Calculated properties

| Formula | Symmetry | System | Functional | Remark | Net moment [μB/atom] | experimental value |
|---|---|---|---|---|---|---|
| zirconium manganese oxide (ZrMnO4) | P21/c | at 6 GPa | WC | - | 0.00 | - |
| hexagonal Mn5Ge3 | - | +2.4% biaxial strain in the (0001) plane | DFT (LDA) | - | 1.50 | unstrained Mn5Ge3 (Mn5Si3 type, P63/mcm): saturation moment per atom = 1.56 μB |
| intermetallic Co2Zn2Ni3 | R3m | - | DFT-PBEsol | doubtful | 0.69 | - |
| intermetallic Ru5CoNi2 | I4/mmm | - | r2SCAN+SOC | - | 0.29 | - |
| intermetallic Gd2AgZn | P4/mmm | -2% biaxial strain in the (001) plane | optB88-vdW+U+SOC | - | 3.72 | - |
| AgNi2IO6 | R3 | +2% biaxial strain in the (0001) plane, other dimensions held | HISS | not the ground state | 0.40 | - |
| calcium titanium fluoride (CaTiF5) | C2/c | - | r2SCAN+D3(BJ) | - | 0.14 | - |
| C12H20CoN2O12 | C2/m | at 2 GPa | rVV10 | - | 0.06 | - |
| iron bromide (FeBr3) | R-3 | - | rVV10 | - | 0.00 | - |
| lead titanium tantalum oxide (Pb2TiTaO6) | P4/mmm | - | DFT-PBEsol | - | 0.06 | - |
| intermetallic CoNi5Cu4 | P4/mmm | -2.4% uniaxial strain along [100] | DFT-r2SCAN | - | 0.37 | - |
| Cs2FeBrF6 | I4/mmm | spins alternating (110) planes | DFT-HSE06 | - | 0.00 | - |
| manganese iron arsenide (Mn2FeAs) | F-43m | +0.5% uniaxial strain along [111] | DFT-PBEsol | - | 0.75 | - |
| intermetallic MnFe2Pt2Pd | P4/mmm | - | DFT-r2SCAN | - | 1.92 | - |
| SrNiYTaO6 | F-43m | - | SCAN+rVV10 | - | 0.20 | - |
| tungsten chromium platinum phosphide (WCr2PtP) | P4/mmm | - | DFT-PBEsol | - | 0.00 | - |
| intermetallic RhNi7 | Fm-3m | -2.4% biaxial strain in the (001) plane, other dimensions held | DFT-PBEsol | - | 0.61 | - |
| Fe3SiTe2 | P63/mmc | - | rVV10 | - | 0.97 | - |
| Mn2PtAl3 | Pmmm | spins up-down-up-down | DFT (LDA) | - | 0.00 | - |
| TiCr2AlC2 | P63/mmc | at 5 GPa | DFT-HSE06 | - | 0.72 | - |
| intermetallic IrCo6Ni5 | Cmmm | - | HSE12 | - | 1.45 | - |
| CoMn7B4 | Amm2 | - | DFT-PBEsol | doubtful | 0.22 | - |
| manganese gallium carbide (Mn6Ga2C) | Fm-3m | - | PBEsol+SOC | - | 1.28 | - |
| Ti2FeCo | P4/mmm | - | DFT-PBEsol | - | 0.18 | - |